r2SCAN gives NaSn (I4₁/acd) a lattice thermal conductivity along the a axis at 300 K from the Boltzmann transport equation with r2SCAN of 0.43 W/m·K, a phonon thermal conductivity along b at 300 K from r²SCAN Boltzmann transport calculations of 0.43 W/m·K, a c-axis lattice thermal conductivity at 300 K from the Boltzmann transport equation with r2SCAN of 0.35 W/m·K, a Λ at κ_cum/κ_L = 0.5 (r2SCAN phonon BTE, 300 K) of 9.8 nm, an isotope-pure κ_ph at T = 300 K, averaged over directions (BTE, r2SCAN) of 0.40 W/m·K and a τ_4ph⁻¹/τ_tot⁻¹ for heat-carrying modes (r2SCAN-BTE, T = 300 K) of 12.8 %.

r²SCAN+rVV10 gives Al₂GeTe (I4̄2d) a lattice thermal conductivity along the a axis at 300 K from the Boltzmann transport equation with r2SCAN of 24.13 W/m·K, a phonon thermal conductivity along b at 300 K from r²SCAN Boltzmann transport calculations of 24.13 W/m·K, a c-axis lattice thermal conductivity at 300 K from the Boltzmann transport equation with r2SCAN of 21.68 W/m·K, a Λ at κ_cum/κ_L = 0.5 (r2SCAN phonon BTE, 300 K) of 375.8 nm, an isotope-pure κ_ph at T = 300 K, averaged over directions (BTE, r2SCAN) of 24.57 W/m·K and a τ_4ph⁻¹/τ_tot⁻¹ for heat-carrying modes (r2SCAN-BTE, T = 300 K) of 10.0 %.

r2SCAN gives ordered Hf₀.₅Zr₀.₅O₂ (P4̄m2) a lattice thermal conductivity along the a axis at 300 K from the Boltzmann transport equation with r2SCAN of 3.91 W/m·K, a phonon thermal conductivity along b at 300 K from r²SCAN Boltzmann transport calculations of 3.91 W/m·K, a c-axis lattice thermal conductivity at 300 K from the Boltzmann transport equation with r2SCAN of 2.99 W/m·K, a Λ at κ_cum/κ_L = 0.5 (r2SCAN phonon BTE, 300 K) of 1.5 nm, an isotope-pure κ_ph at T = 300 K, averaged over directions (BTE, r2SCAN) of 3.61 W/m·K and a τ_4ph⁻¹/τ_tot⁻¹ for heat-carrying modes (r2SCAN-BTE, T = 300 K) of 12.6 %.

r2SCAN gives CaAsP₂ (P1̄) a lattice thermal conductivity along the a axis at 300 K from the Boltzmann transport equation with r2SCAN of 4.94 W/m·K, a phonon thermal conductivity along b at 300 K from r²SCAN Boltzmann transport calculations of 3.05 W/m·K, a c-axis lattice thermal conductivity at 300 K from the Boltzmann transport equation with r2SCAN of 4.59 W/m·K, a Λ at κ_cum/κ_L = 0.5 (r2SCAN phonon BTE, 300 K) of 29.1 nm, an isotope-pure κ_ph at T = 300 K, averaged over directions (BTE, r2SCAN) of 4.12 W/m·K and a τ_4ph⁻¹/τ_tot⁻¹ for heat-carrying modes (r2SCAN-BTE, T = 300 K) of 6.8 %.

r2SCAN gives NiTiF6 (R-3) (remark: without scattering by spins) a lattice thermal conductivity along the a axis at 300 K from the Boltzmann transport equation with r2SCAN of 5.35 W/m·K, a phonon thermal conductivity along b at 300 K from r²SCAN Boltzmann transport calculations of 5.35 W/m·K, a c-axis lattice thermal conductivity at 300 K from the Boltzmann transport equation with r2SCAN of 7.74 W/m·K, an isotope-pure κ_ph at T = 300 K, averaged over directions (BTE, r2SCAN) of 6.17 W/m·K and a phonon thermal conductivity κ_ph in the direction where it is highest, from the Boltzmann equation with r2SCAN at 300 K of 7.74 W/m·K.

r2SCAN gives InAlO₃ (P6₃/mmc) a lattice thermal conductivity along the a axis at 300 K from the Boltzmann transport equation with r2SCAN of 30.20 W/m·K, a phonon thermal conductivity along b at 300 K from r²SCAN Boltzmann transport calculations of 30.20 W/m·K, a c-axis lattice thermal conductivity at 300 K from the Boltzmann transport equation with r2SCAN of 26.32 W/m·K, a Λ at κ_cum/κ_L = 0.5 (r2SCAN phonon BTE, 300 K) of 102.3 nm, an isotope-pure κ_ph at T = 300 K, averaged over directions (BTE, r2SCAN) of 28.96 W/m·K and a τ_4ph⁻¹/τ_tot⁻¹ for heat-carrying modes (r2SCAN-BTE, T = 300 K) of 2.6 %.

r2SCAN predicts that sulvanite copper niobium selenide has a lattice thermal conductivity along the a axis at 300 K from the Boltzmann transport equation with r2SCAN of 5.63 W/m·K, a phonon thermal conductivity along b at 300 K from r²SCAN Boltzmann transport calculations of 5.63 W/m·K, a c-axis lattice thermal conductivity at 300 K from the Boltzmann transport equation with r2SCAN of 5.63 W/m·K, a Λ at κ_cum/κ_L = 0.5 (r2SCAN phonon BTE, 300 K) of 91.5 nm, an isotope-pure κ_ph at T = 300 K, averaged over directions (BTE, r2SCAN) of 5.72 W/m·K and a τ_4ph⁻¹/τ_tot⁻¹ for heat-carrying modes (r2SCAN-BTE, T = 300 K) of 11.0 %.

r2SCAN gives Rh₂Sn₃S₃ (R3̄) a lattice thermal conductivity along the a axis at 300 K from the Boltzmann transport equation with r2SCAN of 8.40 W/m·K, a phonon thermal conductivity along b at 300 K from r²SCAN Boltzmann transport calculations of 8.40 W/m·K, a c-axis lattice thermal conductivity at 300 K from the Boltzmann transport equation with r2SCAN of 9.50 W/m·K, a Λ at κ_cum/κ_L = 0.5 (r2SCAN phonon BTE, 300 K) of 195.0 nm, an isotope-pure κ_ph at T = 300 K, averaged over directions (BTE, r2SCAN) of 8.91 W/m·K and a τ_4ph⁻¹/τ_tot⁻¹ for heat-carrying modes (r2SCAN-BTE, T = 300 K) of 3.0 %.

r2SCAN gives Ba₃Hf₂O₇ (I4/mmm) a lattice thermal conductivity along the a axis at 300 K from the Boltzmann transport equation with r2SCAN of 5.06 W/m·K, a phonon thermal conductivity along b at 300 K from r²SCAN Boltzmann transport calculations of 5.06 W/m·K, a c-axis lattice thermal conductivity at 300 K from the Boltzmann transport equation with r2SCAN of 2.67 W/m·K, a Λ at κ_cum/κ_L = 0.5 (r2SCAN phonon BTE, 300 K) of 17.1 nm, an isotope-pure κ_ph at T = 300 K, averaged over directions (BTE, r2SCAN) of 4.27 W/m·K and a τ_4ph⁻¹/τ_tot⁻¹ for heat-carrying modes (r2SCAN-BTE, T = 300 K) of 15.6 %.

r2SCAN predicts that MgCdSn₂P₄ (I4̄) has a lattice thermal conductivity along the a axis at 300 K from the Boltzmann transport equation with r2SCAN of 15.29 W/m·K, a phonon thermal conductivity along b at 300 K from r²SCAN Boltzmann transport calculations of 15.29 W/m·K, a c-axis lattice thermal conductivity at 300 K from the Boltzmann transport equation with r2SCAN of 15.65 W/m·K, a Λ at κ_cum/κ_L = 0.5 (r2SCAN phonon BTE, 300 K) of 338.3 nm, an isotope-pure κ_ph at T = 300 K, averaged over directions (BTE, r2SCAN) of 16.26 W/m·K and a τ_4ph⁻¹/τ_tot⁻¹ for heat-carrying modes (r2SCAN-BTE, T = 300 K) of 12.8 %.

r2SCAN predicts that ZnPt₃O₆ (Cmmm) has a lattice thermal conductivity along the a axis at 300 K from the Boltzmann transport equation with r2SCAN of 21.76 W/m·K, a phonon thermal conductivity along b at 300 K from r²SCAN Boltzmann transport calculations of 16.53 W/m·K, a c-axis lattice thermal conductivity at 300 K from the Boltzmann transport equation with r2SCAN of 27.67 W/m·K, a Λ at κ_cum/κ_L = 0.5 (r2SCAN phonon BTE, 300 K) of 112.2 nm, an isotope-pure κ_ph at T = 300 K, averaged over directions (BTE, r2SCAN) of 22.34 W/m·K and a τ_4ph⁻¹/τ_tot⁻¹ for heat-carrying modes (r2SCAN-BTE, T = 300 K) of 11.6 %.

r2SCAN gives MgAl₁₀O₁₆ (R3m) a lattice thermal conductivity along the a axis at 300 K from the Boltzmann transport equation with r2SCAN of 26.06 W/m·K, a phonon thermal conductivity along b at 300 K from r²SCAN Boltzmann transport calculations of 26.06 W/m·K, a c-axis lattice thermal conductivity at 300 K from the Boltzmann transport equation with r2SCAN of 25.17 W/m·K, a Λ at κ_cum/κ_L = 0.5 (r2SCAN phonon BTE, 300 K) of 99.9 nm, an isotope-pure κ_ph at T = 300 K, averaged over directions (BTE, r2SCAN) of 25.83 W/m·K and a τ_4ph⁻¹/τ_tot⁻¹ for heat-carrying modes (r2SCAN-BTE, T = 300 K) of 2.2 %.

r2SCAN predicts that PbLa₂S₄ (I4̄2d) has a lattice thermal conductivity along the a axis at 300 K from the Boltzmann transport equation with r2SCAN of 0.83 W/m·K, a phonon thermal conductivity along b at 300 K from r²SCAN Boltzmann transport calculations of 0.83 W/m·K, a c-axis lattice thermal conductivity at 300 K from the Boltzmann transport equation with r2SCAN of 0.78 W/m·K, a Λ at κ_cum/κ_L = 0.5 (r2SCAN phonon BTE, 300 K) of 4.2 nm, an isotope-pure κ_ph at T = 300 K, averaged over directions (BTE, r2SCAN) of 0.81 W/m·K and a τ_4ph⁻¹/τ_tot⁻¹ for heat-carrying modes (r2SCAN-BTE, T = 300 K) of 21.0 %.

r2SCAN gives Sr₃Ta₂O₈ (C2/c) a lattice thermal conductivity along the a axis at 300 K from the Boltzmann transport equation with r2SCAN of 3.96 W/m·K, a phonon thermal conductivity along b at 300 K from r²SCAN Boltzmann transport calculations of 3.58 W/m·K, a c-axis lattice thermal conductivity at 300 K from the Boltzmann transport equation with r2SCAN of 4.45 W/m·K, a Λ at κ_cum/κ_L = 0.5 (r2SCAN phonon BTE, 300 K) of 55.4 nm, an isotope-pure κ_ph at T = 300 K, averaged over directions (BTE, r2SCAN) of 3.99 W/m·K and a τ_4ph⁻¹/τ_tot⁻¹ for heat-carrying modes (r2SCAN-BTE, T = 300 K) of 4.2 %.

r²SCAN+rVV10 predicts that Cs₂Mg₃SnP₄ (Cm) has a lattice thermal conductivity along the a axis at 300 K from the Boltzmann transport equation with r2SCAN of 1.72 W/m·K, a phonon thermal conductivity along b at 300 K from r²SCAN Boltzmann transport calculations of 3.63 W/m·K, a c-axis lattice thermal conductivity at 300 K from the Boltzmann transport equation with r2SCAN of 2.16 W/m·K, a Λ at κ_cum/κ_L = 0.5 (r2SCAN phonon BTE, 300 K) of 36.1 nm, an isotope-pure κ_ph at T = 300 K, averaged over directions (BTE, r2SCAN) of 2.52 W/m·K and a τ_4ph⁻¹/τ_tot⁻¹ for heat-carrying modes (r2SCAN-BTE, T = 300 K) of 8.7 %.

r²SCAN+rVV10 gives InGeTe (R3̄m) (remark: without scattering by electrons) a lattice thermal conductivity along the a axis at 300 K from the Boltzmann transport equation with r2SCAN of 13.37 W/m·K, a phonon thermal conductivity along b at 300 K from r²SCAN Boltzmann transport calculations of 13.37 W/m·K, a c-axis lattice thermal conductivity at 300 K from the Boltzmann transport equation with r2SCAN of 1.70 W/m·K, an isotope-pure κ_ph at T = 300 K, averaged over directions (BTE, r2SCAN) of 10.00 W/m·K and a phonon thermal conductivity κ_ph in the direction where it is highest, from the Boltzmann equation with r2SCAN at 300 K of 13.37 W/m·K.

r2SCAN gives HgCrTeO6 (C2/c) (remark: without scattering by spins) a lattice thermal conductivity along the a axis at 300 K from the Boltzmann transport equation with r2SCAN of 4.19 W/m·K, a phonon thermal conductivity along b at 300 K from r²SCAN Boltzmann transport calculations of 3.43 W/m·K, a c-axis lattice thermal conductivity at 300 K from the Boltzmann transport equation with r2SCAN of 1.65 W/m·K, an isotope-pure κ_ph at T = 300 K, averaged over directions (BTE, r2SCAN) of 3.13 W/m·K and a phonon thermal conductivity κ_ph in the direction where it is highest, from the Boltzmann equation with r2SCAN at 300 K of 4.30 W/m·K.

r2SCAN predicts that LiSi₂N₃ (Cmc2₁) has a lattice thermal conductivity along the a axis at 300 K from the Boltzmann transport equation with r2SCAN of 50.34 W/m·K, a phonon thermal conductivity along b at 300 K from r²SCAN Boltzmann transport calculations of 70.14 W/m·K, a c-axis lattice thermal conductivity at 300 K from the Boltzmann transport equation with r2SCAN of 66.58 W/m·K, a Λ at κ_cum/κ_L = 0.5 (r2SCAN phonon BTE, 300 K) of 138.2 nm, an isotope-pure κ_ph at T = 300 K, averaged over directions (BTE, r2SCAN) of 65.44 W/m·K and a τ_4ph⁻¹/τ_tot⁻¹ for heat-carrying modes (r2SCAN-BTE, T = 300 K) of 7.0 %.

r2SCAN predicts that Ba2CaWO6 (I4/m) has a lattice thermal conductivity along the a axis at 300 K from the Boltzmann transport equation with r2SCAN of 1.45 W/m·K, a phonon thermal conductivity along b at 300 K from r²SCAN Boltzmann transport calculations of 1.45 W/m·K, a c-axis lattice thermal conductivity at 300 K from the Boltzmann transport equation with r2SCAN of 1.48 W/m·K, a Λ at κ_cum/κ_L = 0.5 (r2SCAN phonon BTE, 300 K) of 1.7 nm, an isotope-pure κ_ph at T = 300 K, averaged over directions (BTE, r2SCAN) of 1.47 W/m·K and a τ_4ph⁻¹/τ_tot⁻¹ for heat-carrying modes (r2SCAN-BTE, T = 300 K) of 29.2 %.

r2SCAN predicts that MgHgSi₂P₄ (I4̄) has a lattice thermal conductivity along the a axis at 300 K from the Boltzmann transport equation with r2SCAN of 7.39 W/m·K, a phonon thermal conductivity along b at 300 K from r²SCAN Boltzmann transport calculations of 7.39 W/m·K, a c-axis lattice thermal conductivity at 300 K from the Boltzmann transport equation with r2SCAN of 6.70 W/m·K, a Λ at κ_cum/κ_L = 0.5 (r2SCAN phonon BTE, 300 K) of 179.4 nm, an isotope-pure κ_ph at T = 300 K, averaged over directions (BTE, r2SCAN) of 7.26 W/m·K and a τ_4ph⁻¹/τ_tot⁻¹ for heat-carrying modes (r2SCAN-BTE, T = 300 K) of 15.7 %.

r2SCAN gives CuPt-ordered GaAs₀.₅P₀.₅ a lattice thermal conductivity along the a axis at 300 K from the Boltzmann transport equation with r2SCAN of 43.44 W/m·K, a phonon thermal conductivity along b at 300 K from r²SCAN Boltzmann transport calculations of 43.44 W/m·K, a c-axis lattice thermal conductivity at 300 K from the Boltzmann transport equation with r2SCAN of 39.32 W/m·K, a Λ at κ_cum/κ_L = 0.5 (r2SCAN phonon BTE, 300 K) of 343.2 nm, an isotope-pure κ_ph at T = 300 K, averaged over directions (BTE, r2SCAN) of 43.27 W/m·K and a τ_4ph⁻¹/τ_tot⁻¹ for heat-carrying modes (r2SCAN-BTE, T = 300 K) of 8.0 %. When GaAs0.5P0.5 (alloy, F-43m) is measured, the thermal conductivity is 0.14 W/(cm K), or 14 W/(m K) (polycrystal, 273 K, Te-, Se- or Si-doped, n = 2-4e18 cm-3).

r²SCAN+rVV10 predicts that CdAlSbSe (R3m) has a lattice thermal conductivity along the a axis at 300 K from the Boltzmann transport equation with r2SCAN of 9.37 W/m·K, a phonon thermal conductivity along b at 300 K from r²SCAN Boltzmann transport calculations of 9.37 W/m·K, a c-axis lattice thermal conductivity at 300 K from the Boltzmann transport equation with r2SCAN of 7.72 W/m·K, a Λ at κ_cum/κ_L = 0.5 (r2SCAN phonon BTE, 300 K) of 71.8 nm, an isotope-pure κ_ph at T = 300 K, averaged over directions (BTE, r2SCAN) of 9.01 W/m·K and a τ_4ph⁻¹/τ_tot⁻¹ for heat-carrying modes (r2SCAN-BTE, T = 300 K) of 19.0 %.

r2SCAN predicts that Zn₂SnGeP₄ (I4̄) has a lattice thermal conductivity along the a axis at 300 K from the Boltzmann transport equation with r2SCAN of 32.77 W/m·K, a phonon thermal conductivity along b at 300 K from r²SCAN Boltzmann transport calculations of 32.77 W/m·K, a c-axis lattice thermal conductivity at 300 K from the Boltzmann transport equation with r2SCAN of 32.04 W/m·K, a Λ at κ_cum/κ_L = 0.5 (r2SCAN phonon BTE, 300 K) of 437.6 nm, an isotope-pure κ_ph at T = 300 K, averaged over directions (BTE, r2SCAN) of 35.61 W/m·K and a τ_4ph⁻¹/τ_tot⁻¹ for heat-carrying modes (r2SCAN-BTE, T = 300 K) of 9.5 %.

r2SCAN gives KLi₂P (Pmmn) a lattice thermal conductivity along the a axis at 300 K from the Boltzmann transport equation with r2SCAN of 4.75 W/m·K, a phonon thermal conductivity along b at 300 K from r²SCAN Boltzmann transport calculations of 2.64 W/m·K, a c-axis lattice thermal conductivity at 300 K from the Boltzmann transport equation with r2SCAN of 1.70 W/m·K, a Λ at κ_cum/κ_L = 0.5 (r2SCAN phonon BTE, 300 K) of 8.2 nm, an isotope-pure κ_ph at T = 300 K, averaged over directions (BTE, r2SCAN) of 3.09 W/m·K and a τ_4ph⁻¹/τ_tot⁻¹ for heat-carrying modes (r2SCAN-BTE, T = 300 K) of 11.0 %.

r²SCAN+D4 predicts that ScAsS3 (P21/m) has a lattice thermal conductivity along the a axis at 300 K from the Boltzmann transport equation with r2SCAN of 5.83 W/m·K, a phonon thermal conductivity along b at 300 K from r²SCAN Boltzmann transport calculations of 9.79 W/m·K, a c-axis lattice thermal conductivity at 300 K from the Boltzmann transport equation with r2SCAN of 1.36 W/m·K, a τ_4ph⁻¹/τ_tot⁻¹ for heat-carrying modes (r2SCAN-BTE, T = 300 K) of 3.6 %, a Λ at κ_cum/κ_L = 0.5 (r2SCAN phonon BTE, 300 K) of 55.0 nm and an isotope-pure κ_ph at T = 300 K, averaged over directions (BTE, r2SCAN) of 5.67 W/m·K.

r2SCAN gives luzonite Ga₀.₇₅Al₀.₂₅As (P4̄3m) a lattice thermal conductivity along the a axis at 300 K from the Boltzmann transport equation with r2SCAN of 35.59 W/m·K, a phonon thermal conductivity along b at 300 K from r²SCAN Boltzmann transport calculations of 35.59 W/m·K, a c-axis lattice thermal conductivity at 300 K from the Boltzmann transport equation with r2SCAN of 35.59 W/m·K, a Λ at κ_cum/κ_L = 0.5 (r2SCAN phonon BTE, 300 K) of 273.1 nm, an isotope-pure κ_ph at T = 300 K, averaged over directions (BTE, r2SCAN) of 36.29 W/m·K and a τ_4ph⁻¹/τ_tot⁻¹ for heat-carrying modes (r2SCAN-BTE, T = 300 K) of 9.8 %.

r2SCAN gives Sr₃Si₂As₄ (C2/c) a lattice thermal conductivity along the a axis at 300 K from the Boltzmann transport equation with r2SCAN of 3.21 W/m·K, a phonon thermal conductivity along b at 300 K from r²SCAN Boltzmann transport calculations of 2.66 W/m·K, a c-axis lattice thermal conductivity at 300 K from the Boltzmann transport equation with r2SCAN of 3.12 W/m·K, a Λ at κ_cum/κ_L = 0.5 (r2SCAN phonon BTE, 300 K) of 33.2 nm, an isotope-pure κ_ph at T = 300 K, averaged over directions (BTE, r2SCAN) of 3.17 W/m·K and a τ_4ph⁻¹/τ_tot⁻¹ for heat-carrying modes (r2SCAN-BTE, T = 300 K) of 8.4 %.

r²SCAN+rVV10 predicts that ordered MoSe₀.₅S₁.₅ (P3m1) has a lattice thermal conductivity along the a axis at 300 K from the Boltzmann transport equation with r2SCAN of 81.78 W/m·K, a phonon thermal conductivity along b at 300 K from r²SCAN Boltzmann transport calculations of 81.78 W/m·K, a c-axis lattice thermal conductivity at 300 K from the Boltzmann transport equation with r2SCAN of 1.78 W/m·K, a Λ at κ_cum/κ_L = 0.5 (r2SCAN phonon BTE, 300 K) of 148.9 nm, an isotope-pure κ_ph at T = 300 K, averaged over directions (BTE, r2SCAN) of 64.04 W/m·K and a τ_4ph⁻¹/τ_tot⁻¹ for heat-carrying modes (r2SCAN-BTE, T = 300 K) of 2.0 %.

r²SCAN+rVV10 gives ordered In₀.₈₇₅Al₀.₁₂₅P (F4̄3m) a lattice thermal conductivity along the a axis at 300 K from the Boltzmann transport equation with r2SCAN of 35.34 W/m·K, a phonon thermal conductivity along b at 300 K from r²SCAN Boltzmann transport calculations of 35.34 W/m·K, a c-axis lattice thermal conductivity at 300 K from the Boltzmann transport equation with r2SCAN of 35.34 W/m·K, a Λ at κ_cum/κ_L = 0.5 (r2SCAN phonon BTE, 300 K) of 469.5 nm, an isotope-pure κ_ph at T = 300 K, averaged over directions (BTE, r2SCAN) of 35.55 W/m·K and a τ_4ph⁻¹/τ_tot⁻¹ for heat-carrying modes (r2SCAN-BTE, T = 300 K) of 19.2 %.

r2SCAN gives Mg₂BN₂Br (C2/c) a lattice thermal conductivity along the a axis at 300 K from the Boltzmann transport equation with r2SCAN of 4.76 W/m·K, a phonon thermal conductivity along b at 300 K from r²SCAN Boltzmann transport calculations of 4.40 W/m·K, a c-axis lattice thermal conductivity at 300 K from the Boltzmann transport equation with r2SCAN of 4.08 W/m·K, a Λ at κ_cum/κ_L = 0.5 (r2SCAN phonon BTE, 300 K) of 8.4 nm, an isotope-pure κ_ph at T = 300 K, averaged over directions (BTE, r2SCAN) of 4.52 W/m·K and a τ_4ph⁻¹/τ_tot⁻¹ for heat-carrying modes (r2SCAN-BTE, T = 300 K) of 18.4 %.

r2SCAN gives ZnAl2S4 (Fd-3m) a lattice thermal conductivity along the a axis at 300 K from the Boltzmann transport equation with r2SCAN of 11.79 W/m·K, a phonon thermal conductivity along b at 300 K from r²SCAN Boltzmann transport calculations of 11.79 W/m·K, a c-axis lattice thermal conductivity at 300 K from the Boltzmann transport equation with r2SCAN of 11.79 W/m·K, a Λ at κ_cum/κ_L = 0.5 (r2SCAN phonon BTE, 300 K) of 122.7 nm, an isotope-pure κ_ph at T = 300 K, averaged over directions (BTE, r2SCAN) of 11.97 W/m·K and a τ_4ph⁻¹/τ_tot⁻¹ for heat-carrying modes (r2SCAN-BTE, T = 300 K) of 4.1 %.

r2SCAN predicts that NaMgSb (P4/nmm) has a lattice thermal conductivity along the a axis at 300 K from the Boltzmann transport equation with r2SCAN of 2.82 W/m·K, a phonon thermal conductivity along b at 300 K from r²SCAN Boltzmann transport calculations of 2.82 W/m·K, a c-axis lattice thermal conductivity at 300 K from the Boltzmann transport equation with r2SCAN of 1.66 W/m·K, a Λ at κ_cum/κ_L = 0.5 (r2SCAN phonon BTE, 300 K) of 18.3 nm, an isotope-pure κ_ph at T = 300 K, averaged over directions (BTE, r2SCAN) of 2.50 W/m·K and a four-phonon contribution to the total scattering rate of heat-carrying phonons at 300 K (r2SCAN) of 17.7 %.